Simulation summary

Task: estimate the r²SCAN on r²SCAN+rVV10 geometries result for a Cl atom (bonded to H, and to Ti of the surface) of intact adsorbed HCl on pristine (001) facet of C54-type TiSi2 (coverage = 0.64/nm2) (remark: the thin slab distorts; the surface is metastable, as it has a lower form; at best metastable, as a reacted form is lower).
Answer: Bader charge of Cl (ground state) -0.37 e, Bader charge of Cl (with the core hole, counting its charge) 0.04 e and adsorbate's gain of Bader electrons with the core hole (which overstates the charge transfer) 0.77

Q: What does r²SCAN on r²SCAN+rVV10 geometries give for a Cl atom (bonded to Al, and to Al of the surface; one of 2 alike) of intact adsorbed AlCl3 on bare NiAl(110) (coverage 1.08 per nm²)?
A: The Bader charge of Cl (ground state) is -0.85 e, the Bader charge of Cl (with the core hole, counting its charge) is -0.13 e and the adsorbate's gain of Bader electrons with the core hole (which overstates the charge transfer) is 0.42.

Q: What does r²SCAN on r²SCAN+rVV10 geometries give for a Cl atom (in a molecule with no bond to the surface; bonded to Si; accepting an H bond from O; one of 3 alike) of intact adsorbed Si(nPr)Cl3 on SiO2 (amorphous, 4.1 surface OH per nm²) (coverage = 0.69/nm2) (remark: one small patch, and a learned potential made the glass; the surface is metastable, as it has a lower form)?
A: The Bader charge of Cl (ground state) is -0.74 e, the Bader charge of Cl (with the core hole, counting its charge) is 0.02 e, the adsorbate's gain of Bader electrons with the core hole (which overstates the charge transfer) is 0.06 and the range of the initial-state Cl 2p3/2 shifts over the like atoms (highest less lowest) is 0.32 eV.

Task: estimate the r²SCAN on r²SCAN+rVV10 geometries result for a surface Cl atom (bonded to Sn of the adsorbate; 2.9 Å above the adsorbate-free surface's top heavy atom) beside reacted Sn(NMe2)4 (split into C4H12Cl2N2Sn (with Cl2 from the slab, with no bond to the surface) and 2 × C2H6N (on Si)) on (2×1)-reconstructed Si(100) surface with each dimer atom capped by one Cl (coverage = 0.85/nm2) (remark: other products may be lower).
Answer: Bader charge of Cl (ground state) -0.63 e and Bader charge of Cl (with the core hole, counting its charge) 0.05 e

Q: What does r²SCAN on r²SCAN+rVV10 geometries give for a Cl atom (bonded to Mo, and to Hf of the surface; one of 2 alike) of intact adsorbed MoO2Cl2 on bare monoclinic HfO2(-111) (coverage 0.76 per nm²)?
A: The Bader charge of Cl (ground state) is -0.60 e, the Bader charge of Cl (with the core hole, counting its charge) is 0.05 e and the adsorbate's gain of Bader electrons with the core hole (which overstates the charge transfer) is 0.24.

Q: What does r²SCAN on r²SCAN+rVV10 geometries give for a Cl atom (in BCl2; bonded to B, and to Ru of the surface; one of 2 alike) of reacted BCl3 (split into BCl2 (on Ru) and Cl (on Ru)) on clean (0001) surface of ruthenium (coverage = 0.99/nm2) (remark: other products may be lower)?
A: The Bader charge of Cl (ground state) is -0.62 e, the Bader charge of Cl (with the core hole, counting its charge) is -0.07 e and the adsorbate's gain of Bader electrons with the core hole (which overstates the charge transfer) is 0.70.

Q: What does r²SCAN on r²SCAN+rVV10 geometries give for a Cl atom (bonded to Nb; accepting 2 H bonds from N; one of 5 alike) of intact adsorbed NbCl5 on β-Si3N4(0001) (6.0 NH2/nm², 6.0 NH/nm²) (coverage = 0.67/nm2) (remark: less sure, as electrons probably drifted into a level that the hole pulls down)?
A: The Bader charge of Cl (with the core hole, counting its charge) is 0.05 e and the adsorbate's gain of Bader electrons with the core hole (which overstates the charge transfer) is 0.23.

Task: estimate the r²SCAN on r²SCAN+rVV10 geometries result for a Cl atom (bonded to Zr, and to Ir of the surface; one of 2 alike) of intact adsorbed ZrCl4 on Ir(111) with a quarter monolayer of O adsorbed at fcc hollows in a (2×2) pattern (coverage = 0.98/nm2).
Answer: Bader charge of Cl (ground state) -0.51 e, Bader charge of Cl (with the core hole, counting its charge) 0.01 e and adsorbate's gain of Bader electrons with the core hole (which overstates the charge transfer) 0.54

Task: estimate the r²SCAN on r²SCAN+rVV10 geometries result for a Cl atom (bonded to Ga) of intact adsorbed GaCl3 on bare amorphous InGaZnO4 (coverage 0.86 per nm²) (remark: one small patch, and a learned potential made the glass; partly dissociated, with a bond stretched by over 18%).
Answer: Bader charge of Cl (ground state) -0.57 e, Bader charge of Cl (with the core hole, counting its charge) 0.12 e and adsorbate's gain of Bader electrons with the core hole (which overstates the charge transfer) 0.20

Task: estimate the r²SCAN on r²SCAN+rVV10 geometries result for a Cl atom (bonded to Ti of the surface) of the adsorbed product of the step HfCl4 → HfCl3* + Cl* on bare rutile TiO2(110) (coverage 0.87 per nm²) (remark: the product may have lower forms).
Answer: Bader charge of Cl (ground state) -0.50 e, Bader charge of Cl (with the core hole, counting its charge) 0.11 e and adsorbate's gain of Bader electrons with the core hole (which overstates the charge transfer) 0.33

Q: What does r²SCAN on r²SCAN+rVV10 geometries give for a Cl atom (in BCl; bonded to B) of the adsorbed product of the step O-H* + O-BCl2* → (O)2BCl* + HCl (earlier: BCl3 binds at O-H and loses Cl as HCl) on hydroxylated α-Al2O3(0001) termination with 15.3 μ-OH/nm² (coverage = 0.73/nm2) (remark: the product may have lower forms)?
A: The Bader charge of Cl (ground state) is -0.75 e, the Bader charge of Cl (with the core hole, counting its charge) is 0.05 e and the adsorbate's gain of Bader electrons with the core hole (which overstates the charge transfer) is 0.21.

Q: What does r²SCAN on r²SCAN+rVV10 geometries give for a Cl atom (bonded to Si, and to Mo of the surface) of intact adsorbed SiMe3Cl on Mo(110) slab with a p(2×1) array of O adatoms in threefold-coordinated hollows (½ monolayer) (coverage = 0.89/nm2) (remark: at best metastable, as a reacted form is lower)?
A: The Bader charge of Cl (ground state) is -0.75 e, the Bader charge of Cl (with the core hole, counting its charge) is -0.09 e and the adsorbate's gain of Bader electrons with the core hole (which overstates the charge transfer) is 0.30.